Calculated properties

orthorhombic lanthanum lutetium oxide, [100] axis strained uniaxially by +1% by r2SCAN (remark: without LO-TO splitting) -> maximum zone-center phonon frequency (no LO-TO splitting) 628 cm-1
Ba$_2$Ag (space group I4/mmm) by PET-OMAD-S (machine-learned potential) -> atomic volume 40.8 Å3/atom
ordered Mo$_{0.5}$W$_{0.5}$Se$_{0.5}$S$_{1.5}$ (space group Cm) by r2SCAN+D3(BJ) -> atomic volume 18.6 Å3/atom
Zr$_2$Nb$_2$Pd (space group I4/mmm) by HSE06 (remark: doubtful: it includes the strain energy of another functional's geometry) -> enthalpy of formation -0.34 eV/atom